## amorphous gallium zinc oxide with an atomic Ga:Zn ratio of 1:5, O atom (bonded to 1 Ga and 2 Zn; 3.47 Å from the defect) at interstitial H (charge -1; as a hydroxyl; nearest metals Zn at 2.4 Å, Ga at 2.4 Å, Zn at 2.5 Å, Zn at 2.7 Å and Zn at 2.7 Å)
HSE06 on r2SCAN geometries results
remark: such values missed their lab check; a learned potential made the glass; metals trap two of the electrons, and in HSE06 such forms are almost never as stable as charge +1; includes a lasting rearrangement of the glass
C_Q(¹⁷O): 3.46 MHz

## amorphous In-Ga-Zn oxide (In:Ga:Zn = 1:3:6), O atom (of a hydroxyl; neighbours Zn at 2.05 Å (which has 4 O), Zn at 2.06 Å (4 O), Zn at 2.09 Å (4 O); H at 1.005 Å; 1.0 Å from the defect) at interstitial H (charge +1; as a hydroxyl; nearest metals Zn at 2.3 Å, Zn at 2.4 Å, Zn at 2.8 Å, Zn at 2.9 Å and In at 2.9 Å)
HSE06 on r2SCAN geometries results
remark: such values missed their lab check; a learned potential made the glass
C_Q(¹⁷O): 4.91 MHz
quadrupolar asymmetry parameter ηQ: 0.75

## amorphous indium gallium oxide with an atomic In:Ga ratio of 1:2, O atom (bonded to 1 In and 2 Ga at 1.82 to 2.12 Å) (the higher in coupling of 2 such), defect-free quenched configuration #6
r2SCAN with semicore states results
remark: such values missed their lab check; a learned potential made the glass
C_Q(¹⁷O): 5.20 MHz

## amorphous indium zinc oxide with an atomic In:Zn ratio of 1:3, O atom (bonded to 4 Zn at 1.94 to 2.13 Å), defect-free quenched configuration #5
LAK on r2SCAN geometries results
remark: such values missed their lab check; a learned potential made the glass
C_Q(¹⁷O): 1.03 MHz